Simulation summary

[r2SCAN+rVV10] (101) surface of α-cristobalite SiO2 with 4.9 Q³ silanols/nm², band of the rock of CH3 bonded to Si (mixed with the antisymmetric Si-C stretch of CH3 bonded to Si; the 2nd highest in wavenumber of 3 such; 2 modes per cell) at the reacting site before the step O-SiMe3* + [AlMe2(OiPr)]2 → O-Al2Me3(OiPr)2* + SiMe4 (earlier: SiMe3(NMe2) binds at O-H and loses NMe2 as HNMe2), supercell cross-section 1.6 nm² (remark: not checked against measurements): IR band intensity per simulation cell (electric field along the surface normal) = 0.2 km/mol